First-principles data

IrCu in Pm-3m, no. 221
functional: DFT-PBEsol
total magnetic moment per atom: 0.26 μB/atom